When Li2CdSiTe4 [I-4] (+6.75% shear strain between [100] and [001]) is calculated with PET-OMAD-S (machine-learned potential), the elastic strain energy is 6.292 meV/atom and the stress in shear is 0.953 GPa.
When IrAu [Pm-3m] is calculated with BLYP (remark: doubtful: it includes the strain energy of another functional's geometry), the E_f is 0.70 eV atom⁻¹.
When scandium orthotantalate (ScTaO4) [I-4m2] (-1.5% uniaxial strain parallel to [100]) is calculated with GLLB-SC, the effective mass of electrons is 0.66 m₀.
We ran MACE-MPA-0 (machine-learned potential) on TlIn [R-3m] and found that its average volume per atom is 29.3 Å³/atom.